Calculated properties

| formula | space group | system | functional | remark | result |
|---|---|---|---|---|---|
| gaseous AlMe(NiPr2) | - | name: (diisopropylamido)(methyl)aluminium | G0W0@ωB97X-D3(BJ)//ωB97X-D3(BJ) | not checked against measurements | EB of occupied level 19 (numbered from the HOMO, degenerate levels grouped) 19.7 eV; EB of occupied level 20 (numbered from the HOMO, degenerate levels grouped) 21.7 eV; EB of occupied level 21 (numbered from the HOMO, degenerate levels grouped) 22.2 eV; EB of occupied level 22 (numbered from the HOMO, degenerate levels grouped) 23.0 eV; EB of occupied level 23 (numbered from the HOMO, degenerate levels grouped) 24.8 eV; EB of occupied level 24 (numbered from the HOMO, degenerate levels grouped) 27.2 eV |
| In2O3 (amorphous) | - | O atom (bonded to 3 In; 3.13 Å from the defect) at an O vacancy (charge +2; the missing O was bonded to 3 In; nearest metals In at 2.1 Å, In at 2.2 Å, In at 2.4 Å, In at 2.8 Å and In at 3.3 Å) | HSE06 on r2SCAN geometries | such values missed their lab check; a learned potential made the glass | NQCC C_Q for ¹⁷O 6.95 MHz |
| 4H-SiC | P63mc | vanadium (V, which isn't a vacancy) on Si's site next to a vacancy of C, on the hexagonal site of C and the hexagonal site of Si, net spin 2 μB at charge +1 and 1 μB at charge 0 | DD-r2SCAN | the spin is unsure | (1+/0) level relative to the valence band maximum 1.62 eV; (1+/0) level's depth below the conduction band minimum 1.88 eV |
| the aqueous cleavage of the Si-O bond of Si(NH2)(OH)2-OSiH3 (a cluster model of silicon oxynitride) by water (helped by H3PO4) | - | 3 further explicit waters, etchant at 1 mol/L, an alternative to the lowest path found, associative path | PBE0-D3(BJ)/SMD//B3LYP-D4 | this method missed its lab check | maximum Gibbs energy rise from the reactants or any minimum to a later transition state at 25 °C 59.6 kJ mol⁻¹ |
| monoclinic ZrO2(-111) hydroxylated to 4.5 bridged OH groups/nm² | - | surface Zr atom (bonded to 6 O, and to N of the adsorbate; 1.6 Å below the adsorbate-free surface's top heavy atom) beside intact adsorbed SiH2(NHtBu)2, coverage 0.75 × 10¹⁴ cm⁻² | HSE06 ΔSCF on r2SCAN+rVV10 geometries | its lab check passed, but had no case like this; a bond of the surface opens; less sure for a transition metal in a compound | Zr 3d5/2 binding energy shift relative to the substrate peak -0.19 eV |
| β-Si3N4 | P63/m | Ge on Si's site next to P on Si's site, charge 0, spin 1/2, about C1 symmetry, nucleus: Si with 4 N at 1.66 to 1.74 Å, 2.99 Å from the atom with the most spin | PBEsol on HSE06 geometries | this charge is never the stable one | spin-up minus spin-down electron count in the atom's Voronoi cell 0.028 electrons |
| surface reaction Al(CH3)Cl2* → Al(CH3)Cl* + Cl* over η2-CuAl(001) (Al/Cu termination, b < c < a setting) | - | - | harmonic transition-state theory on rev-vdW-DF2 | this method missed its lab check on barriers | log10(kf/s⁻¹) at 200 °C 7.9; log10(kf/s⁻¹) at 300 °C 8.8; log10(kf/s⁻¹) at 400 °C 9.4; log10 of the reverse reaction rate per site in s⁻¹ at unit coverages and 300 °C 9.9; log10 γ at 300 °C, γ = reaction probability per gas-surface collision 0.0 |
| pristine α-Al2O3(0001) | - | I atom (bonded to Ti, and to Al of the surface; I-Ti 3.14 Å, I-surface Al 2.61 Å; one of 2 alike) of intact adsorbed TiI4, coverage 0.73 × 10¹⁴ cm⁻² | HSE06 ΔSCF on r2SCAN+rVV10 geometries | its lab check passed, but had no case like this; partly dissociated, with a bond stretched by over 18%; at best metastable, as a reacted form is lower | I 3d5/2 core-level binding energy (CLBE, from the surface's pre-adsorption vacuum level, aligned to one measured peak) 624.51 eV |
| shorted wurtzite-Al0.67Sc0.33N (0001) capacitor with Pt(111) as the lower and Au(111) as the upper electrode | - | 8 cation planes thick, ordered alloy with zigzag chains of the rarer cation, fcc Pt and fcc Au strained to fit the film, abrupt single-domain model, polarized away from the top interface | LDA on r2SCAN+rVV10 geometries | the same calculation in HSE06 missed its lab check | electron barrier Φe at the interface with negative bound polarization charge 1.90 eV; electron injection barrier at the electrode to which the polarization points 1.73 eV; hole barrier Φh at the interface with negative bound polarization charge 0.81 eV; EF − EV at the interface that the polarisation points towards 0.98 eV |
| amorphous In-Zn-O with In:Zn = 1:3 | - | O atom (neighbours Zn at 1.95 Å (which has 4 O), Zn at 1.97 Å (4 O), Zn at 2.01 Å (4 O), In at 2.28 Å (5 O)), quenched, defect-free, sample ID 5, 1 eV broadening applied, energy calibrant: measured ZnO peak | LAK with a full core hole on r2SCAN geometries | not checked against measurements; a learned potential made the glass | X-ray absorption cross-section σ at O K-edge peak 1 of 3 1.00 Mb; cross section at the 2nd of 3 maxima in the O K-edge NEXAFS 0.80 Mb; O K-edge XANES intensity at the top of peak 3 of 3 (as a cross section) 0.62 Mb |
| W(110) with an adatom | - | added W atom (originally bonded to 4 W) carrying 3 CO, 1.77 nm² cell | r2SCAN+rVV10 | a state may be metastable | QTAIM charge of the W atom 1.63 e; total ligand charge by Bader partitioning -4.43 e; distance the W atom is displaced outwards 0.47 Å; smallest bond length linking the tungsten atom to the surface 2.71 Å; no. of W-surface bonds left 3 |
| layered hexagonal (held flat) ZnO with Se on 2.08% of the anion sites | - | stress-free, Zn48O47Se cell | r2SCAN | not checked against measurements | lattice constant a 3.430 Å; c-axis lattice parameter 4.525 Å |
| bare Mo(110) | - | band of the in-plane vibration of H bonded to three Mo (mixed with the up-and-down vibration of H bonded to three Mo; the higher in wavenumber of 2 such; one mode per cell) at the reacting site after the step N2H4 → NHNH2* + H* (N2H4 dissociates at a bond to H), 1.1 nm² cell | r2SCAN+rVV10 | such values missed their lab check in r2SCAN+rVV10; the product may have lower forms | wave number (harmonic) 833 cm⁻¹; harmonic vibrational frequency upon H-to-D isotopic substitution 593 cm⁻¹ |
| F/H-terminated GaN(10-10) (F on every top Ga, H on every top N) with 6.1 HF nm⁻² adsorbed | - | reaction HF(g) → HF(surface, split or whole), cell area 0.99 nm² | RPBE//r2SCAN+rVV10 | not checked against measurements; a rebuilt layer, which a real surface needn't reach | mean energy change of the reaction on going from zero to this coverage -0.39 eV; coverage-averaged reaction energy, 4.1 nm⁻² → this coverage -0.61 eV |
| SiH3SiH2* decomposition to SiH3* and SiH2* over the Si-terminated (210) facet of HfSi (lattice parameters ordered b < c < a) | - | - | harmonic transition-state theory on r2SCAN+rVV10//rev-vdW-DF2 | the same calculation in rev-vdW-DF2 missed its lab check on barriers; an adsorbate has partly split | log10(kf/s⁻¹) at 200 °C 3.7; log10(kf/s⁻¹) at 300 °C 5.4; log10(kf/s⁻¹) at 400 °C 6.5 |
| α-quartz SiO2 | P3_221, no. 154 | (P_Si–V_Si) defect complex, spin-polarized, total moment 2 μB at charge state +1 and 1 μB at charge state 0 | r2SCAN | - | mass-weighted displacement ΔQ between charge states +1 and 0 8.10 amu^½ Å; maximum displacement of any atom between the q = +1 and q = 0 geometries 1.19 Å |